DFT results

Crystal & Symmetry & Functional & Remark & Result \\
\hline
Zn$_3$InAlO$_6$ & R3m & Boltzmann equation in r²SCAN & - & share of the lattice thermal conductivity that is tunnelling between modes in r2SCAN at 300 K 0.89 %; ratio of the best direction's lattice thermal conductivity to the worst's at 300 K by the Boltzmann equation in r2SCAN 2.04; lattice thermal conductivity in its worst direction at 300 K by the Boltzmann equation in r2SCAN 15.01 W/(m K); mean width of the phonons, as a share of their frequency, in r2SCAN at 300 K 1.0 %; mean lattice thermal conductivity at 300 K by the Boltzmann equation in r2SCAN 25.37 W/(m K) \\
Cu2Sb-type MnAlGe & P4/nmm & DFT-r2SCAN & - & lowest plasma frequency of any direction 3.54 eV; highest plasma frequency of any direction 3.65 eV; plasma frequency along a 3.54 eV; plasma frequency along b 3.54 eV; plasma frequency along c 3.65 eV; root-mean-square Fermi velocity 4.85 10⁵ m/s \\
YAlSe3 & Pnma & DFT-r2SCAN & - & volume 21.4 Å³/atom \\
Mg3HgSe4 & P-43m & Meep, on r²SCAN+rVV10 with the gap of HSE06 & - & efficiency of a flat lens's zone at 532 nm 61.6 % \\
KAlMo$_2$O$_8$ (potassium aluminum molybdate) & P-3m1 & DFT-r2SCAN & - & theoretical Kane energy of the transition across the least direct gap 0.00 eV \\
pseudowollastonite-type strontium germanate & - & a photodiode's simulation (drift-diffusion, with HSE06's gap and AMSET on r²SCAN's bands) & for evenly absorbed light, since the calculation absorbs none & photodiode bandwidth 0.40 GHz; saturation current density 121.7 A/cm² \\
SnTa2Se4 & Imm2 & r²SCAN+rVV10, from the Fermi surface & - & mean plasma frequency 2.06 eV \\
NaInS$_2$ & R-3m & derived from AMSET without the carriers' screening of phonons (r²SCAN's bands fitted to HSE06's, with spin-orbit coupling), and from the phonons' Boltzmann equation (r²SCAN+rVV10) & - & peak figure of merit with electrons at 600 K for the lattice scaled from 300 K 0.23 \\
BiAl2Se4 & P4/nnc & phonons at Γ and the response to a field (r²SCAN+rVV10) & - & static permittivity, as AMSET was given it 14.4; polar phonon's effective energy 23 meV \\
Sr$_2$Hf$_7$O$_{16}$ & R-3 & DD-r²SCANH with spin-orbit coupling & - & theoretical band gap 7.11 eV \\
PbGe$_2$O$_6$ & P4$_2$/mnm & DFT-r2SCAN & - & shear modulus 96 GPa; Young's modulus 250 GPa \\
Li$_2$PtGa & F-43m & DFT-r2SCAN & - & shear modulus 37 GPa; Young's modulus 97 GPa \\